Simulation summary

Within r²SCAN+rVV10, CaSrAsCl (R3m) is found to have an electron density of states mass of 1.1 m_e, an effective density of conduction states at 300 K of 3e+19 per cm³, a distance to the next conduction band of 1.63 eV, a hole mass of 2.1 m_e, a hole density of states mass of 3.1 m_e and an effective density of valence states at 300 K of 1.4e+20 per cm³.
Within r²SCAN+U+rVV10, VCaKBr6 (C2/c) is found to have an electron density of states mass of 6.5 m_e, an effective density of conduction states at 300 K of 4.2e+20 per cm³, a distance to the next conduction band of its spin of 0.00 eV, a distance to the conduction bottom of the other spin of 1.24 eV, a hole mass of 6.3 m_e and a hole density of states mass of 6.3 m_e.
FeP4O11 (P-1) was studied in r²SCAN+U, where its electron density of states mass equals 0.52 m_e, its effective density of conduction states at 300 K equals 9.5e+18 per cm³, its distance to the next conduction band of its spin equals 0.15 eV, its distance to the conduction bottom of the other spin equals 0.01 eV, its hole density of states mass equals 20 m_e and its effective density of valence states at 300 K equals 2.2e+21 per cm³.
AgPdC2O6 (P-1) was studied in r2SCAN, where its electron density of states mass equals 10 m_e, its effective density of conduction states at 300 K equals 8.3e+20 per cm³, its distance to the next conduction band of its spin equals 0.02 eV, its hole mass equals 4.3 m_e, its hole density of states mass equals 6.5 m_e and its effective density of valence states at 300 K equals 4.2e+20 per cm³.
Within r²SCAN+rVV10, LiCs2As (Cmcm) is found to have an electron density of states mass of 0.23 m_e, an effective density of conduction states at 300 K of 2.8e+18 per cm³, a distance to the next conduction band of 0.30 eV, a hole mass of 3.1 m_e, a hole density of states mass of 4.0 m_e and an effective density of valence states at 300 K of 2e+20 per cm³.
VFeSbO6 (P4_2nm) was studied in r²SCAN+U, where its electron density of states mass equals 13 m_e, its effective density of conduction states at 300 K equals 1.1e+21 per cm³, its distance to the next conduction band of its spin equals 0.00 eV, its hole mass equals 8.6 m_e, its hole density of states mass equals 12 m_e and its effective density of valence states at 300 K equals 1.1e+21 per cm³.
Within r2SCAN, NaKTeO3 (P-3) is found to have an electron density of states mass of 2.6 m_e, an effective density of conduction states at 300 K of 1e+20 per cm³, a distance to the next conduction band of 0.59 eV, a hole mass of 2.4 m_e, a hole density of states mass of 2.5 m_e and an effective density of valence states at 300 K of 1e+20 per cm³.
Within r2SCAN, FeCuSe2 (P-42m) is found to have an electron density of states mass of 2.9 m_e, an effective density of conduction states at 300 K of 1.3e+20 per cm³, a distance to the next conduction band of its spin of 0.00 eV, a hole mass of 0.69 m_e, a hole density of states mass of 0.63 m_e and an effective density of valence states at 300 K of 1.3e+19 per cm³.
Within r2SCAN, Bi2CeLi3 (P-3m1) is found to have an electron density of states mass of 1.0 m_e, an effective density of conduction states at 300 K of 2.6e+19 per cm³, a distance to the next conduction band of its spin of 0.00 eV, a hole mass of 0.60 m_e, a hole density of states mass of 1.9 m_e and an effective density of valence states at 300 K of 6.7e+19 per cm³.
Within r2SCAN, MgNaRbO2 (C2/c) is found to have an electron density of states mass of 0.37 m_e, an effective density of conduction states at 300 K of 5.6e+18 per cm³, a distance to the next conduction band of 2.14 eV, a hole mass of 6.1 m_e, a hole density of states mass of 9.7 m_e and an effective density of valence states at 300 K of 7.6e+20 per cm³.
Within r²SCAN+rVV10, C7H5MnNO5 (P21/c) is found to have an electron density of states mass of 8.6 m_e, an effective density of conduction states at 300 K of 6.4e+20 per cm³, a distance to the next conduction band of its spin of 0.00 eV, a hole mass of 22 m_e, a hole density of states mass of 18 m_e and an effective density of valence states at 300 K of 1.8e+21 per cm³.
GdCsTe2 (R-3m) was studied in r²SCAN+rVV10, where its electron density of states mass equals 0.95 m_e, its effective density of conduction states at 300 K equals 2.3e+19 per cm³, its distance to the next conduction band of its spin equals 0.20 eV, its hole mass equals 0.62 m_e, its hole density of states mass equals 1.2 m_e and its effective density of valence states at 300 K equals 3.2e+19 per cm³.
Within r²SCAN+rVV10, bulk Janus 2H-MoSeS is found to have an electron density of states mass of 2.1 m_e, an effective density of conduction states at 300 K of 7.5e+19 per cm³, a distance to the next conduction band of 0.49 eV, a hole mass of 0.83 m_e, a hole density of states mass of 0.84 m_e and an effective density of valence states at 300 K of 1.9e+19 per cm³.
Within r2SCAN, BiAu2Na4As (Amm2) is found to have an electron density of states mass of 0.41 m_e, an effective density of conduction states at 300 K of 6.5e+18 per cm³, a distance to the next conduction band of 0.23 eV, a hole mass of 0.28 m_e, a hole density of states mass of 1.5 m_e and an effective density of valence states at 300 K of 4.7e+19 per cm³.
Within r²SCAN+rVV10, TlTaSBr4 (C2) is found to have an electron density of states mass of 5.0 m_e, an effective density of conduction states at 300 K of 2.8e+20 per cm³, a distance to the next conduction band of 0.37 eV, a hole mass of 2.0 m_e, a hole density of states mass of 3.1 m_e and an effective density of valence states at 300 K of 1.4e+20 per cm³.
Within r2SCAN, Zn2AcPN4 (I-42m) is found to have an electron density of states mass of 0.28 m_e, an effective density of conduction states at 300 K of 3.6e+18 per cm³, a distance to the next conduction band of 2.16 eV, a hole mass of 0.82 m_e, a hole density of states mass of 1.5 m_e and an effective density of valence states at 300 K of 4.6e+19 per cm³.
C5H4O3 (P2_12_12_1) was studied in r²SCAN+rVV10, where its electron density of states mass equals 7.5 m_e, its effective density of conduction states at 300 K equals 5.1e+20 per cm³, its distance to the next conduction band equals 0.00 eV, its hole mass equals 5.7 m_e, its hole density of states mass equals 9.2 m_e and its effective density of valence states at 300 K equals 7e+20 per cm³.
Np3ScK4S8 (R-3m) was studied in r²SCAN+rVV10, where its electron density of states mass equals 0.34 m_e, its effective density of conduction states at 300 K equals 5e+18 per cm³, its distance to the next conduction band of its spin equals 0.07 eV, its distance to the conduction bottom of the other spin equals 0.35 eV, its hole mass equals 1.2 m_e and its hole density of states mass equals 1.7 m_e.
Ba2VO4 (P21/c) was studied in r²SCAN+U, where its electron density of states mass equals 5.9 m_e, its effective density of conduction states at 300 K equals 3.6e+20 per cm³, its distance to the next conduction band of its spin equals 0.00 eV, its distance to the conduction bottom of the other spin equals 0.59 eV, its hole mass equals 20 m_e and its hole density of states mass equals 13 m_e.
Within r²SCAN+rVV10, SnTlRbCl4 (I4mm) is found to have an electron density of states mass of 2.1 m_e, an effective density of conduction states at 300 K of 7.9e+19 per cm³, a distance to the next conduction band of 0.00 eV, a hole mass of 0.21 m_e, a hole density of states mass of 0.77 m_e and an effective density of valence states at 300 K of 1.7e+19 per cm³.
SrTi3B4O12 (C2) was studied in r²SCAN+U, where its electron density of states mass equals 30 m_e, its effective density of conduction states at 300 K equals 4.1e+21 per cm³, its distance to the next conduction band of its spin equals 0.00 eV, its hole mass equals 35 m_e, its hole density of states mass equals 19 m_e and its effective density of valence states at 300 K equals 2.1e+21 per cm³.
Rb2MgHf2Se6 (C2/m) was studied in r²SCAN+rVV10, where its electron density of states mass equals 2.3 m_e, its effective density of conduction states at 300 K equals 9e+19 per cm³, its distance to the next conduction band equals 0.18 eV, its hole mass equals 0.66 m_e, its hole density of states mass equals 1.8 m_e and its effective density of valence states at 300 K equals 5.9e+19 per cm³.
TiV3(PO4)6 (R3) was studied in r²SCAN+U, where its electron density of states mass equals 7.1 m_e, its effective density of conduction states at 300 K equals 4.7e+20 per cm³, its distance to the next conduction band of its spin equals 0.01 eV, its distance to the conduction bottom of the other spin equals 0.08 eV, its hole density of states mass equals 14 m_e and its effective density of valence states at 300 K equals 1.4e+21 per cm³.
Tb(SO4)F·H2O (P2_1/c) was studied in r2SCAN, where its electron density of states mass equals 2.3 m_e, its effective density of conduction states at 300 K equals 8.5e+19 per cm³, its distance to the next conduction band equals 0.12 eV, its hole mass equals 8.5 m_e, its hole density of states mass equals 8.6 m_e and its effective density of valence states at 300 K equals 6.3e+20 per cm³.